Calculated properties

## Ga2Se2Te (I41md), Ge substituting for Ga, 1 in 16
PBEsol results
remark: doubtful
net μ_spin per cell: 0.500 Bohr magnetons
largest local magnetic moment (spin contribution): 0.091 Bohr magnetons

## IrTe6I3 (R-3c), point defect Fe_Ir, 1 out of 4
PBE0 results
net μ_spin per cell: 1 Bohr magnetons
largest local magnetic moment (spin contribution): 1.974 Bohr magnetons

## Nb3HfO6 (R-3), point defect Ta_Hf, 1 out of 4
r2SCAN+D3(BJ) results
net μ_spin per cell: 1 Bohr magnetons
largest local magnetic moment (spin contribution): 0.068 Bohr magnetons

## AlGaZnS4 (I-4), point defect Tl_Zn, 1 out of 5
r2SCAN results
net μ_spin per cell: 1 Bohr magnetons
largest local magnetic moment (spin contribution): 0.218 Bohr magnetons

## V2Si2O7 (C2/m), point defect Ga_Si, 1 out of 6
r2SCAN results
net μ_spin per cell: 11 Bohr magnetons
largest local magnetic moment (spin contribution): 1.549 Bohr magnetons

## tavorite NiLiSO4F, point defect V_Ni^0 (site 2 of 2), calculated in a cell of 32 atoms
PBEsol results
net μ_spin per cell: 0.000 Bohr magnetons
largest local magnetic moment (spin contribution): 1.633 Bohr magnetons

## K3ScV2O8 (P-3m1), Ba substituting for K (12-fold site), 11.1% Ba
PBEsol results
remark: doubtful
net μ_spin per cell: 0.295 Bohr magnetons
largest local magnetic moment (spin contribution): 0.030 Bohr magnetons

## β-gallium monoselenide, point defect Nb_Ga, 1 out of 16
PBEsol results
net μ_spin per cell: 2 Bohr magnetons
largest local magnetic moment (spin contribution): 1.165 Bohr magnetons

## MgZn7S4Se4 (P3m1), I substituting for Se (site 3 of 4), 25% I
TASK results
net μ_spin per cell: 1 Bohr magnetons
largest local magnetic moment (spin contribution): 0.372 Bohr magnetons

## MgCo (Fd-3m), neutral N interstitial, 24-atom cell
PBEsol results
remark: doubtful
net μ_spin per cell: 13.68 Bohr magnetons

## NbTa3K4O12 (Im-3m), point defect Zr_Ta, 1 out of 6
r2SCAN results
remark: doubtful
net μ_spin per cell: 0.329 Bohr magnetons
largest local magnetic moment (spin contribution): 0.034 Bohr magnetons

## Mn2MgP2O8F2 (P-1), point defect V_Mn^0 (site 1 of 2), calculated in a cell of 30 atoms
LDA results
net μ_spin per cell: 3 Bohr magnetons
largest local magnetic moment (spin contribution): 2.868 Bohr magnetons

## VNbO5 (Pnma), point defect Ga_V, 1 out of 4
r2SCAN+rVV10 results
remark: doubtful
net μ_spin per cell: 2 Bohr magnetons

## CuYS2 (P21/c), point defect Zr_Y, 1 out of 8
PBEsol results
remark: doubtful: the moment doesn't fit the electron count, so bands are partly filled on this k-mesh
net μ_spin per cell: 0.888 Bohr magnetons
largest local magnetic moment (spin contribution): 0.323 Bohr magnetons

## CdPb5S6 (P-3m1), point defect Pb_S^0 (site 2 of 3), calculated in a cell of 36 atoms
r2SCAN results
net μ_spin per cell: 2 Bohr magnetons
largest local magnetic moment (spin contribution): 0.512 Bohr magnetons

## Cd2HgZnS4 (I-4), neutral Hg vacancy, 32-atom cell
r2SCAN results
remark: doubtful: the moment doesn't fit the electron count, so bands are partly filled on this k-mesh
net μ_spin per cell: 1.169 Bohr magnetons
largest local magnetic moment (spin contribution): 0.191 Bohr magnetons